PET-MAD-S 1.6 (machine-learned potential) run on Pb2Cd2S3Te (space group Cm) finished: shear modulus (Hill average) = 17.48 GPa, Young's modulus (Hill average) = 46.24 GPa, Poisson's ratio (Hill average) = 0.322, longitudinal speed of sound in a polycrystal = 3.118 km/s, transverse speed of sound in a polycrystal = 1.597 km/s, elastic Debye temperature = 179.5 K
PET-OMAD-S (machine-learned potential) run on Rb2Na2SeTe (space group P4mm) finished: shear modulus (Hill average) = 10.00 GPa, Young's modulus (Hill average) = 25.33 GPa, elastic constant C11 = 33.09 GPa, elastic constant C12 = 6.32 GPa, elastic constant C13 = 14.08 GPa, elastic constant C33 = 28.24 GPa
PET-MAD-S 1.6+D3(BJ) (machine-learned potential) run on Na3LuBr6 (space group R3) finished: shear modulus (Hill average) = 8.96 GPa, Young's modulus (Hill average) = 23.52 GPa, elastic constant C11 = 30.93 GPa, elastic constant C12 = 14.86 GPa, elastic constant C13 = 16.33 GPa, elastic constant C33 = 31.64 GPa
DFT (PBEsol) run on BaSiF6 (space group Fm-3m) finished: shear modulus (Hill average) = 17.25 GPa, Young's modulus (Hill average) = 46.29 GPa, elastic constant C11 = 122.0 GPa, elastic constant C12 = 12.23 GPa, elastic constant C44 = 5.82 GPa